First-principles data

Formula & Symmetry & System & Method & Remark & Result \\
\hline
quartz (silica) & #154 & complex formed by P at the Si position and As at the Si position, charge +1, spin 1/2, about C1 symmetry, nucleus: O with 1 Si at 1.65 Å and 1 As at 1.72 Å, 1.72 Å from the atom with the most spin & r2SCAN on HSE06 geometries & this charge is never the stable one & ¹⁷O quadrupole coupling constant -8.03 MHz; local spin population from Voronoi analysis 0.047 electrons \\
amorphous InGaZnO$_{4}$ quenched at 3 K/ps & - & hydroxyl's O at interstitial H (charge +1) & r2SCAN with a full core hole & such values missed their lab check; a learned potential made the glass; most sites include a lasting rearrangement of the glass & defect-induced shift of the O K-edge XANES centroid for the same atom (mean of 15 sites) 0.93 eV; O K-edge absorption centroid shift relative to the same atom without the defect, minimum over 15 sites 0.54 eV; maximum signed shift among 15 sites of the O K-edge NEXAFS centroid from that of the same atom in the defect-free cell 1.30 eV; site-to-site variation in the centroid shift of the oxygen K-edge absorption spectrum (1σ, 15 sites) 0.23 eV \\
bare m-HfO$_{2}$(-111) with adsorbed SiF$_{4}$ & - & coverage 0.76 per nm², intact & ωB97M-V//r2SCAN+rVV10 & not checked against measurements; at best metastable, as a reacted form is lower in r2SCAN+rVV10 & adsorption energy E$_{ads}$ (negative = exothermic) -2.14 eV \\